DFT results

crystal  space group  case  functional  remark  result
Li2PbGeS4  I-4  -3% equibiaxial strain in (001), other strain components zero  PBE+D3(BJ)  -  electron band mass 0.83 m₀
Co5Al2Cu  P3m1  -  DFT-LDA  -  magnetic moment 0.70 μB/atom
TaW3S2Se6  Pm  under uniaxial strain of -0.75% in the [001] direction  DFT (r2SCAN)  -  DOS within ~0.4 eV of EF 0.234 states/eV per atom
Mg2CaHgTe4  R3m  -  DFT (r2SCAN)  doubtful: the gap is so narrow that the bands may be crossed or inverted  calculated Eg (direct) 0.503 eV
Si2CGe  R3m  +3% uniaxial strain along [0001]  r²SCAN+rVV10  doubtful  ⟨vF⟩ 7.926 10⁵ m/s
ordered Hf0.5Ti0.5Ge  Pmma  -  PET-OMat-S (machine-learned potential)  -  atomic volume 17.6 A^3/atom
ordered Mg0.5Hg1.5PbS3  P4/mmm  -  WC  doubtful  DOS within ~0.4 eV of EF 0.248 states/eV per atom
Sn3Si2C  I-4m2  -  SevenNet-l3i5 (machine-learned potential)  -  softest optical mode frequency at q = 0 (negative if unstable) 74.29 1/cm